We ran r2SCAN meta-GGA on BaPbCl4 (#123) and found that its a-axis length is 5.059 Å and its c is 7.187 Å. We ran r2SCAN meta-GGA on a Zn dopant on a Ga site in Au9Ga2Bi (#191) (1-in-6 replacement) and found that its a-axis length is 8.812 Å, its c is 3.312 Å, its mean dopant-site bond length (CN = 9) is 2.696 Å and its atomic volume change ΔΩ/Ω0 is -0.229 %. We ran r2SCAN meta-GGA on MoSi3C4 (Pmm2) and found that its a-axis length is 3.048 Å, its unit-cell parameter b is 6.365 Å and its c is 4.536 Å. When In3Ga5As7Sb (#1) is calculated with r2SCAN meta-GGA, the a-axis length is 4.149 Å, the unit-cell parameter b is 9.289 Å and the c is 11.09 Å. We ran HSE06 hybrid DFT on a Si dopant on a Ge site in Y3CuGeSe7 (#173) (1-in-4 replacement) and found that its a-axis length is 10.29 Å, its c is 6.078 Å, its mean dopant-site bond length (CN = 4) is 2.277 Å and its atomic volume change ΔΩ/Ω0 is -0.382 %. When a Zr dopant on a Hf site in VHf2TaC4 (#166) (1-in-8 replacement) is calculated with r2SCAN meta-GGA, the a-axis length is 3.173 Å, the c is 30.91 Å, the mean dopant-site bond length (CN = 6) is 2.305 Å and the atomic volume change ΔΩ/Ω0 is 0.290 %. We ran r2SCAN meta-GGA on a Sb dopant on a Te site (next to 4 Hg) in CdHg4Se2Te3 (#22) (1-in-9 replacement) and found that its a-axis length is 6.397 Å, its unit-cell parameter b is 6.403 Å, its c is 32.16 Å, its mean dopant-site bond length (CN = 4) is 2.727 Å and its atomic volume change ΔΩ/Ω0 is -0.250 %. We ran r2SCAN meta-GGA on Cu substituting for Ge in Mg2GeO4 (Fd-3m) (1 in 8) and found that its a-axis length is 8.259 Å, its mean dopant-site bond length (CN = 4) is 1.843 Å and its atomic volume change ΔΩ/Ω0 is 0.386 %.